When TiGeSi2C2Sn2 in No. 156 is calculated with revPBE (remark: doubtful: it includes the strain energy of another functional's geometry), the energy of mixing from GeSiCSn and TiSiCSn in the P3m1 structure is 29.26 meV/atom.